Computed values

With DFT (PBE), we obtain for rutile-type RuO$_2$ a density of electronic states g(E) within roughly 0.2 eV on either side of the Fermi level of 0.585 states/eV per atom.
With optB86b-vdW, we obtain for MoVC (P3m1) a density of electronic states g(E) within roughly 0.2 eV on either side of the Fermi level of 0.493 states/eV per atom and an avg. Fermi velocity v$_F$ of 4.583 10⁵ m/s.